Simulation summary

Task: estimate the r2SCAN result for CMo2Si2Th (#123).
Answer: main component Vzz of the EFG tensor at Th -41.4 ×10²¹ V/m², quadrupole asymmetry parameter for thorium 0.00, modulus of the thorium nuclear quadrupole coupling e²Qq/h 3114 MHz, highest zero-field quadrupole resonance frequency of the Th nuclei 934 MHz, main component Vzz of the EFG tensor at Mo 14.3 ×10²¹ V/m² and quadrupole asymmetry parameter for molybdenum 0.86

Q: What does r2SCAN give for ClF5Np2 (#71)?
A: The mh* (∥ a) is 25 mₑ.

Q: What does r2SCAN give for CoLiSnZr (#216)?
A: The G is 81.0 GPa, the Young modulus is 200 GPa, the Poisson coefficient is 0.24, the ρ is 7.46 g/cm³, the bulk modulus B is 127 GPa and the A^U is 0.04.

Task: estimate the HSE06 result for HO6OsSr2 (#1).
Answer: calculated min. direct gap 1.66 eV

Q: What does r2SCAN give for CuHfPd2 (#139)?
A: The N(EF) with SOC is 0.37 per eV per atom.

Q: What does r2SCAN give for Y3Co7Ga2 (R-3m)?
A: The Y 4d partial density of states at the Fermi level per eV per Y atom is 0.39, the Co 3d partial density of states at the Fermi level per eV per Co atom is 0.70, the Ga 4s partial density of states at the Fermi level per eV per Ga atom is 0.016 and the Ga 4p partial density of states at the Fermi level per eV per Ga atom is 0.19.

Q: What does r2SCAN give for Mg7In2Al2 (C2/m)?
A: The ρ × λ (worst axis) is 14.9 ×10⁻¹⁶ Ω m².

Task: estimate the r2SCAN+U+rVV10 result for Mn(HF2)F3 (C2/c).
Answer: formation enthalpy -2.16 eV per atom

Task: estimate the r2SCAN result for CaHgLi (#63).
Answer: calculated E_gap 0.00 eV

Q: What does r2SCAN give for Sc4Ni3Ga (R-3m)?
A: The intraband plasma frequency is 4.34 eV, the rms Fermi velocity ⟨v_F²⟩^(1/2) is 4.79 ×10⁵ m/s, the electrical resistivity times electron MFP is 12.9 ×10⁻¹⁶ Ω m², the smallest principal plasma frequency is 4.00 eV, the plasma frequency along the direction where it is highest is 4.50 eV and the ρλ along the most favorable axis is 12.1 ×10⁻¹⁶ Ω m².

Q: What does r2SCAN+rVV10 give for Ca2Cl2O2 (#12)?
A: The NN O–O separation is 1.49 Å, the closest Ca–O contact distance is 2.38 Å and the closest Ca–Cl contact distance is 2.70 Å.

Task: estimate the r2SCAN result for As6BaPt4 (#15).
Answer: Ba 5p orbital occupancy per atom 6.0, centre of gravity of the occupied Ba 5p states with respect to the top of the valence band -13.26 eV, Pt 5d orbital occupancy per atom 8.9, centre of gravity of the occupied Pt 5d states with respect to the top of the valence band -3.54 eV, As 4s orbital occupancy per atom 1.7 and centre of gravity of the occupied As 4s states with respect to the top of the valence band -11.23 eV

Task: estimate the r2SCAN result for K2TaF6 (P42/mnm).
Answer: site-resolved magnetic moment (Ta) 0.42 Bohr magnetons

Q: What does r2SCAN give for RhTaTi (#63)?
A: The interband contribution to ε2 at 3 eV is 20 and the interband contribution to ε2 at 5 eV is 11.

Q: What does r2SCAN+rVV10 give for HgSb4Se7 (P-3m1)?
A: The energy above hull (E_hull) is 29 meV atom⁻¹, the atomization energy per atom is 2.82 eV per atom, the ρ is 6.48 g/cm³ and the DFT+SOC formation energy is -0.246 eV per atom.

Q: What does r2SCAN+rVV10 give for Ag2MnInSe4 (I-4)?
A: The main component Vzz of the EFG tensor at Mn is -0.17 ×10²¹ V/m², the quadrupole asymmetry parameter for manganese is 0.00, the modulus of the manganese nuclear quadrupole coupling e²Qq/h is 1.35 MHz, the highest zero-field quadrupole resonance frequency of the Mn nuclei is 0.405 MHz, the main component Vzz of the EFG tensor at In is -0.49 ×10²¹ V/m² and the quadrupole asymmetry parameter for indium is 0.00.